Relaxed structures from a DFT study of N on C's site next to interstitial N in SiC (P63mc)

They can include metastable forms and reference structures, such as a clean host or a free molecule. Learned potentials proposed many of the starting structures, and made any amorphous part.

A periodic cell (C199N2Si200), relaxed in r2SCAN:
401
Lattice="15.3894 0 0 -7.6947 13.3276 0 0 0 20.1543" pbc="T T T"
Si 0 0 0.001
Si 3.077 0.001 0.001
Si 6.155 0.002 0.002
Si 9.234 0.002 0.002
Si 12.312 0.001 0.001
Si 4.616 2.667 0.001
Si 7.694 2.667 0.003
Si 10.773 2.667 0.001
Si 6.155 5.332 0
Si 9.234 5.332 0
Si 7.694 7.997 0
Si -6.156 10.662 0.002
Si 6.156 10.662 0.002
C 0 0.003 1.889
C 3.076 0.005 1.89
C 6.155 0.007 1.89
C 9.234 0.007 1.89
C 12.313 0.005 1.89
C -1.538 2.67 1.885
C 1.538 2.67 1.885
C 4.616 2.671 1.89
C 7.694 2.67 1.893
C 10.773 2.671 1.89
C -3.079 5.337 1.883
C 0 5.341 1.88
C 3.079 5.337 1.883
C 6.155 5.335 1.889
C 9.234 5.335 1.889
C -4.617 8.001 1.887
C -1.544 8.008 1.874
C 1.544 8.008 1.874
C 4.617 8.001 1.887
C 7.694 8 1.889
C -6.157 10.666 1.891
C -3.081 10.669 1.886
C 0 10.671 1.883
C 3.08 10.669 1.886
C 6.156 10.666 1.891
Si 0 1.78 2.516
Si 3.077 1.783 2.519
Si 6.154 1.784 2.523
Si 9.235 1.784 2.523
Si 12.312 1.783 2.519
Si -1.541 4.449 2.508
Si 1.54 4.449 2.508
Si 4.615 4.448 2.519
Si 7.694 4.448 2.521
Si 10.774 4.448 2.519
Si -3.077 7.114 2.513
Si 0 7.13 2.491
Si 3.077 7.114 2.513
Si 6.155 7.112 2.519
Si 9.234 7.112 2.519
Si -4.617 9.778 2.519
Si -1.54 9.785 2.511
Si 1.54 9.785 2.511
Si 4.617 9.778 2.519
Si 7.694 9.777 2.521
Si -6.157 12.443 2.522
Si -3.08 12.446 2.519
Si 0 12.448 2.518
Si 3.079 12.446 2.519
Si 6.156 12.443 2.522
C 0 1.781 4.411
C 3.075 1.786 4.415
C 6.153 1.788 4.42
C 9.236 1.788 4.42
C 12.314 1.786 4.415
C -1.537 4.455 4.4
C 1.536 4.455 4.4
C 4.614 4.45 4.416
C 7.694 4.45 4.417
C 10.775 4.45 4.416
C -3.075 7.118 4.41
C 3.075 7.118 4.41
C 6.154 7.114 4.415
C 9.235 7.114 4.415
C 0 7.154 4.368
C -4.617 9.781 4.414
C -1.541 9.795 4.404
C 1.541 9.795 4.404
C 4.616 9.781 4.414
C 7.694 9.778 4.417
C -6.157 12.445 4.419
C 6.157 12.445 4.419
C -3.081 12.452 4.414
C 0 12.455 4.413
C 3.08 12.452 4.414
Si 0 0.006 5.046
Si 3.075 0.009 5.042
Si 6.154 0.011 5.039
Si 9.235 0.011 5.039
Si 12.314 0.009 5.042
Si -1.537 2.673 5.029
Si 1.536 2.673 5.029
Si 4.611 2.675 5.044
Si 7.694 2.674 5.042
Si 10.778 2.675 5.044
Si -3.074 5.339 5.034
Si 3.073 5.339 5.034
Si 6.154 5.337 5.039
Si 9.235 5.337 5.039
Si 0 5.388 4.969
Si -4.615 8.003 5.036
Si -1.539 8.022 5.02
Si 1.538 8.022 5.02
Si 4.615 8.003 5.036
Si 7.694 8 5.038
Si -6.156 10.666 5.04
Si -3.079 10.676 5.034
Si 0 10.679 5.031
Si 3.079 10.676 5.034
Si 6.155 10.666 5.04
C 0 5.446 6.813
C 0 0.001 6.941
C 3.071 0.011 6.93
C 6.153 0.013 6.928
C 9.236 0.013 6.928
C 12.318 0.011 6.93
C -1.519 2.681 6.926
C 1.518 2.681 6.926
C 4.602 2.676 6.938
C 7.694 2.674 6.932
C 10.787 2.676 6.938
C -3.07 5.339 6.929
C 3.07 5.339 6.929
C 6.152 5.335 6.928
C 9.236 5.335 6.928
C -4.615 8.001 6.926
C -1.543 8.037 6.907
C 1.543 8.037 6.907
C 4.614 8.001 6.926
C 7.694 7.996 6.927
C -6.155 10.663 6.93
C -3.081 10.68 6.922
C 0 10.685 6.92
C 3.08 10.68 6.922
C 6.155 10.663 6.93
Si 0 3.688 7.394
Si -1.542 6.267 7.526
Si 1.542 6.267 7.526
Si 0 8.912 7.547
Si 1.53 0.895 7.576
Si 4.61 0.895 7.562
Si 7.694 0.897 7.559
Si 10.779 0.895 7.562
Si 13.859 0.895 7.576
Si 3.048 3.56 7.568
Si 6.148 3.558 7.56
Si 9.241 3.558 7.56
Si 12.341 3.56 7.568
Si 4.611 6.222 7.557
Si 7.694 6.219 7.558
Si 10.778 6.222 7.557
Si -3.082 8.906 7.551
Si 3.081 8.906 7.551
Si 6.155 8.883 7.558
Si 9.234 8.883 7.558
Si 7.694 11.545 7.562
Si -4.619 11.557 7.559
Si -1.541 11.565 7.556
Si 1.541 11.565 7.556
Si 4.618 11.557 7.559
N 0 4.143 9.022
C -1.572 6.322 9.429
C 1.571 6.322 9.429
C -3.091 8.907 9.447
C 0 8.917 9.447
C 3.09 8.907 9.447
C 1.578 0.776 9.472
C 13.811 0.776 9.472
C 4.614 0.882 9.46
C 7.694 0.891 9.456
C 10.775 0.882 9.46
C 3.012 3.531 9.472
C 6.143 3.549 9.457
C 9.246 3.549 9.457
C 12.377 3.531 9.472
C 4.605 6.205 9.452
C 7.694 6.207 9.454
C 10.784 6.205 9.452
C 6.154 8.865 9.453
C 9.235 8.865 9.453
C -4.608 11.519 9.455
C 4.607 11.519 9.455
C 7.694 11.509 9.457
C -1.541 11.56 9.453
C 1.541 11.56 9.453
N 0 2.93 9.729
Si 0 5.541 10.004
Si 6.157 0.004 10.08
Si 9.232 0.004 10.08
Si 4.599 2.658 10.085
Si 7.694 2.664 10.079
Si 10.79 2.658 10.085
Si -3.048 5.333 10.071
Si 3.048 5.333 10.071
Si 6.149 5.325 10.077
Si 9.24 5.325 10.077
Si -4.611 7.988 10.073
Si 4.61 7.988 10.073
Si 7.694 7.983 10.076
Si -1.556 8.054 10.07
Si 1.556 8.054 10.07
Si 6.15 10.637 10.078
Si 9.239 10.637 10.078
Si -3.075 10.661 10.078
Si 0 10.681 10.075
Si 3.075 10.661 10.078
Si -4.59 13.27 10.09
Si 4.589 13.27 10.09
Si 7.694 13.268 10.087
Si 1.594 2.486 10.17
Si 13.795 2.486 10.17
C 0 5.297 11.89
C 1.568 2.61 12.027
C 13.821 2.61 12.027
C 4.616 2.655 11.974
C 7.694 2.661 11.968
C 10.773 2.655 11.974
C -3.071 5.322 11.958
C 3.07 5.322 11.958
C 6.153 5.323 11.966
C 9.236 5.323 11.966
C -1.538 7.998 11.96
C 1.537 7.998 11.96
C 4.612 7.986 11.963
C 7.694 7.985 11.966
C 10.777 7.986 11.963
C 6.152 10.646 11.969
C 9.237 10.646 11.969
C -3.072 10.653 11.969
C 0 10.662 11.967
C 3.072 10.653 11.969
C -4.604 13.303 11.982
C -1.538 13.323 11.971
C 1.537 13.323 11.971
C 4.604 13.303 11.982
C 7.694 13.301 11.978
Si 0 1.742 12.628
Si 3.101 1.746 12.636
Si 12.288 1.746 12.636
Si 6.158 1.772 12.6
Si 9.23 1.772 12.6
Si -1.541 4.416 12.573
Si 1.541 4.416 12.573
Si 4.613 4.434 12.595
Si 7.694 4.438 12.597
Si 10.776 4.434 12.595
Si -3.073 7.1 12.591
Si 0 7.095 12.574
Si 3.073 7.1 12.591
Si 6.153 7.1 12.595
Si 9.236 7.1 12.595
Si -4.612 9.762 12.598
Si -1.535 9.77 12.6
Si 1.534 9.77 12.6
Si 4.611 9.762 12.598
Si 7.694 9.761 12.598
Si -6.15 12.42 12.606
Si -3.069 12.424 12.608
Si 0 12.437 12.601
Si 3.069 12.424 12.608
Si 6.149 12.42 12.606
C 0 1.759 14.512
C 3.09 1.76 14.519
C 6.158 1.772 14.496
C 9.231 1.772 14.496
C 12.299 1.76 14.519
C -1.535 4.43 14.477
C 1.534 4.43 14.477
C 4.614 4.435 14.491
C 7.694 4.437 14.492
C 10.774 4.435 14.491
C -3.076 7.1 14.487
C 0 7.091 14.473
C 3.076 7.1 14.487
C 6.154 7.101 14.491
C 9.234 7.101 14.491
C -4.614 9.765 14.493
C -1.536 9.766 14.494
C 1.536 9.766 14.494
C 4.614 9.765 14.493
C 7.694 9.765 14.494
C -6.153 12.428 14.501
C -3.073 12.429 14.501
C 0 12.434 14.496
C 3.072 12.429 14.501
C 6.153 12.428 14.501
Si 1.542 2.654 15.118
Si 4.622 2.659 15.125
Si 7.694 2.661 15.119
Si 10.767 2.659 15.125
Si 13.847 2.654 15.118
Si -3.074 5.322 15.108
Si 0 5.318 15.106
Si 3.073 5.322 15.108
Si 6.154 5.325 15.114
Si 9.235 5.325 15.114
Si -1.537 7.987 15.107
Si 1.537 7.987 15.107
Si 4.615 7.989 15.113
Si 7.694 7.989 15.115
Si 10.774 7.989 15.113
Si -3.075 10.653 15.119
Si 0 10.657 15.118
Si 3.075 10.653 15.119
Si 6.154 10.652 15.119
Si 9.235 10.652 15.119
Si -4.612 13.313 15.129
Si -1.537 13.322 15.121
Si 1.537 13.322 15.121
Si 4.611 13.313 15.129
Si 7.694 13.312 15.127
C 1.54 2.661 17.006
C 4.619 2.663 17.011
C 7.694 2.663 17.008
C 10.77 2.663 17.011
C 13.849 2.661 17.006
C 0 5.325 16.996
C 3.076 5.326 16.999
C 6.155 5.327 17.004
C 9.234 5.327 17.004
C 12.313 5.326 16.999
C -1.537 7.991 16.997
C 1.537 7.991 16.997
C 4.616 7.991 17.002
C 7.694 7.992 17.004
C 10.773 7.991 17.002
C -3.078 10.658 17.006
C 0 10.66 17.005
C 3.077 10.658 17.006
C 6.155 10.656 17.007
C 9.234 10.656 17.007
C -4.616 13.32 17.014
C -1.539 13.326 17.009
C 1.538 13.326 17.009
C 4.616 13.32 17.014
C 7.694 13.32 17.012
Si 1.539 0.884 17.638
Si 4.617 0.886 17.64
Si 7.694 0.887 17.639
Si 10.772 0.886 17.64
Si 13.85 0.884 17.638
Si 0 3.55 17.633
Si 3.078 3.551 17.635
Si 6.157 3.552 17.639
Si 9.232 3.552 17.639
Si 12.311 3.551 17.635
Si -1.538 6.215 17.628
Si 1.538 6.215 17.628
Si 4.615 6.215 17.632
Si 7.694 6.216 17.635
Si 10.773 6.215 17.632
Si -3.078 8.881 17.631
Si 0 8.882 17.63
Si 3.077 8.881 17.631
Si 6.155 8.88 17.635
Si 9.234 8.88 17.635
Si -4.617 11.545 17.64
Si -1.539 11.548 17.636
Si 1.539 11.548 17.636
Si 4.617 11.545 17.64
Si 7.694 11.544 17.639
C 1.538 0.889 19.532
C 4.616 0.89 19.534
C 7.694 0.89 19.534
C 10.773 0.89 19.534
C 13.851 0.889 19.532
C 0 3.555 19.527
C 3.078 3.555 19.53
C 6.156 3.555 19.534
C 9.233 3.555 19.534
C 12.311 3.555 19.53
C -1.54 6.221 19.524
C 1.539 6.221 19.523
C 4.617 6.22 19.527
C 7.694 6.219 19.531
C 10.772 6.22 19.527
C -3.08 8.887 19.525
C 0 8.887 19.524
C 3.079 8.887 19.525
C 6.156 8.884 19.531
C 9.233 8.884 19.531
C 7.694 11.549 19.534
C -4.619 11.55 19.533
C -1.54 11.553 19.531
C 1.54 11.553 19.531
C 4.618 11.55 19.533
Si -3.078 5.333 20.149
Si 0 5.334 20.146
Si 3.078 5.333 20.149
Si -1.542 8 20.144
Si 1.541 8 20.144
Si 0 10.665 20.15
Si -1.539 2.667 20.151
Si 1.538 2.667 20.151
Si -4.617 7.997 20.151
Si 4.617 7.997 20.151
Si -3.079 10.664 20.152
Si 3.079 10.664 20.152
